First-principles data

VPt5Ni6 (Immm), (001) surface, 5.6 Å film by MGGAC (remark: doubtful) → net spin moment 0.4 μ_B/atom
Zr3As2 (Pnma), (001) surface, 10.1 Å film by r²SCAN → mean density of states in a window of roughly ±0.2 eV centred on EF 0.699 states/eV per atom
CsCaBr3 (Cmcm) by r²SCAN → volume per atom 36 A^3/atom
Y3CuZn2 (P4/mmm), (101) surface, 9.9 Å film by HISS (remark: doubtful: it includes the strain energy of another functional's geometry) → surface energy γ 1.4 J m-2
Sc3Ti2TaN6 (C2/m), neutral Sc_Ti, 36 atoms per supercell, pure elements as reference by r²SCAN → defect formation enthalpy ΔHf -0.5 eV
Fe3Pt (I4/mmm), (100) facet, 9.1 Å thin film by PBEsol → mean density of states in a window of roughly ±0.2 eV centred on EF 1.110 states/eV per atom, spin polarization around the Fermi energy -54.96 %, maximum local spin moment 2.966 μ_B
K2FeO6I (Fm-3m) by r2SCAN-L (remark: not the ground state) → maximum local spin moment 3.937 μ_B
ZrPd2Al5 (I4/mmm), (100) facet, 4.1 Å thin film by r²SCAN → surface energy γ 1.7 J m-2
La8As5S3 (R-3m) by r²SCAN → bulk elastic modulus 74 GPa
TiV2WN2 (Imm2) by HSE06 → theoretical electronic band gap 0.0 eV
CsAuS (Cmcm) by MS2 → theoretical minimum vertical band gap 2.286 eV
TaMo3 (P4/mmm), neutral Va_Mo (site 4 of 4), 32-site supercell by PBEsol → mean density of states in a window of roughly ±0.4 eV centred on EF 0.635 states/eV per atom
Ti2Ta2Ru3Cu (R3m), neutral Va_Ti (next to 3 Cu and 5 Ru), 32 atoms per supercell, pure elements as reference by PBEsol (remark: doubtful) → defect formation enthalpy ΔHf 2.1 eV
Cd8SO4SeTe2 (Pm) by PBEsol → E_form -0.6 eV/atom
GeSb2Te4 (R3m) by r²SCAN → theoretical electronic band gap 0.3 eV
ScPtAl (Pnma) by AM05 → mean density of states in a window of roughly ±0.4 eV centred on EF 0.526 states/eV per atom